DFT results

Ba₃PbO [Imma], non-spin-polarized
functional: DFT (PBE)
formation energy per atom: -1.39 eV per atom

BaHf(BO3)2 [R-3]
functional: r2SCAN meta-GGA
formation energy per atom: -3.21 eV per atom

ZrGeTe [P4/nmm]
functional: r2SCAN meta-GGA
formation energy per atom: -0.89 eV per atom

TiAl3-type TaGa₃
functional: r2SCAN meta-GGA
formation energy per atom: -0.20 eV per atom

ordered LaGa₀.₅Al₀.₅O₃ [R3̄]
functional: r2SCAN meta-GGA
formation energy per atom: -3.29 eV per atom

RbLa2H2S2 [P-3m1]
functional: r2SCAN meta-GGA
formation energy per atom: -1.54 eV per atom

Th₃O₂N₂Se [R3̄m]
functional: r2SCAN+rVV10
formation energy per atom: -2.97 eV per atom

RhPtSb [Pnma]
functional: r2SCAN meta-GGA
formation energy per atom: -0.28 eV per atom

Li3SbS4 [P-43m]
functional: r2SCAN+rVV10
formation energy per atom: -0.87 eV per atom

Sr₄Al₅ [P3̄m1]
functional: r2SCAN meta-GGA
formation energy per atom: -0.25 eV per atom

CuMgO₂ [C2/m]
functional: r2SCAN meta-GGA
formation energy per atom: -1.82 eV per atom

DyCo₄B₄ [P4₂/nmc]
functional: r2SCAN meta-GGA
formation energy per atom: -0.44 eV per atom

Cd₂GeI₆ [R3̄m]
functional: optB86b-vdW
formation energy per atom: -0.49 eV per atom

YAuTe [F4̄3m]
functional: r2SCAN+rVV10
formation energy per atom: -0.96 eV per atom

Zn2SbI [P-3m1]
functional: r2SCAN+D4
formation energy per atom: -0.21 eV per atom

Ni₂CuSb [Fm3̄m]
functional: r2SCAN meta-GGA
formation energy per atom: -0.06 eV per atom